DFT results

CaCd₃O₄ [Pm3̄m, #221] by DFT (PBEsol) => formation energy -1.59 eV atom⁻¹
InBN2 [P-4m2] by DFT-LDA => electron effective mass 0.18 m_e
B2 RuHf by DFT (PBEsol) => K_0 216 GPa
GaAl2Sb2As [I-4m2] by BLYP+D3 => formation energy -0.45 eV atom⁻¹